First-principles data

Within HLE16, InAl4P4As (space group R3m) (remark: doubtful) is found to have an electron effective mass m* of 0.49 m0.

A 2D form of ordered HfS<sub>0.5</sub>Se<sub>1.5</sub> (space group Pmn2<sub>1</sub>, no. 31) (3-layer slab) was studied in r2SCAN+D3(BJ), where its electron effective mass m* equals 0.38 m0.

Within rVV10, LaTlI (space group P-3m1) is found to have an electron effective mass m* of 0.72 m0.

Within PBEsol, Fe2SiGe7As3P5 (space group P1) is found to have an electron effective mass m* of 0.31 m0.

Within PBEsol, Ba<sub>2</sub>PdPtS<sub>12</sub> (space group P-1, no. 2) is found to have an electron effective mass m* of 0.98 m0.

AlB<sub>3</sub>N<sub>6</sub>Sc<sub>2</sub> (space group P31m, no. 157) was studied in PBEsol, where its electron effective mass m* equals 1.22 m0.

LiBaBi (space group P4/nmm) was studied in WC, where its electron effective mass m* equals 0.46 m0.

Within MS-PBEl, Ti2PtS4Se2 (space group Cm) (remark: doubtful) is found to have an electron effective mass m* of 1.09 m0.

Pb4SnS4Se (space group Cm) was studied in LDA (remark: doubtful: the gap is so narrow that the bands may be inverted), where its electron effective mass m* equals 0.14 m0.

CdMg3Te4 (space group Pmm2) was studied in HSE06, where its electron effective mass m* equals 0.17 m0.

Na2ScSbSeS3 (space group Pm) was studied in PBEsol, where its electron effective mass m* equals 0.73 m0.

A 2D form of InSSb (space group C2/m, no. 12) (4-layer slab) was studied in HSE06+D3, where its electron effective mass m* equals 0.20 m0.